Calculated properties

Fe2PtPdNi2 (P4/mmm), (110) surface, 11.1 Å film by HSE06 (remark: doubtful) => spin polarisation near the Fermi level -12.04 %
(10-10) K2HF surface (R-3m), 6.7 Å film by r2SCAN+D4 => theoretical smallest direct gap 2.314 eV
(100) Pd6Cu2Ge surface (C2/m), 8.0 Å film by HSE06 => theoretical band gap 0.00 eV
RbEuS2 (R-3m), (11-20) surface, 8.3 Å film by HISS (remark: doubtful: this k-mesh is coarse for a metal) => ionization energy 5.14 eV
Zn2Sn2PAs3 (C2), Si_P defect, 1 in 4 by HSE06 => theoretical widest gap near the Fermi level 0.691 eV, theoretical gap between filled and empty levels 0.000 eV
(101) LaRhAsF surface (P4/nmm), 10.9 Å film by r2SCAN+SOC => density of states within about 0.2 eV of the Fermi level 0.328 states/eV per atom
ZnC (P63/mmc), Ga_Zn defect, 25% Ga by vdW-DF-cx => density of states within about 0.4 eV of the Fermi level 0.159 states/eV per atom
In4Ga2Sb5P (C2) by r2SCAN => density 6.699 g/cm³, mean distance to the nearest neighbour 2.777 Å, lattice constant a 7.167 Å, lattice constant b 12.47 Å, lattice constant c 7.256 Å, β of the conventional cell 108.8 °
V2MnBr6 (C2/m), neutral Mn_V defect, 27-atom cell, from the pure elements by LDA (remark: not the ground state; doubtful: it includes the strain energy of another functional's geometry) => formation energy 0.51 eV
HfSe4 (P4/mcc) by HSE06 => theoretical band gap 0.00 eV
Rh3Cu (I4/mmm), (100) surface, 7.5 Å film by HSE03 => theoretical band gap 0.00 eV
Nb2Mo3N5 (P-6m2), neutral v_Mo defect (site 2 of 2), 40-atom cell, from the pure elements by PET-OMAD-S (machine-learned potential) => formation energy 0.45 eV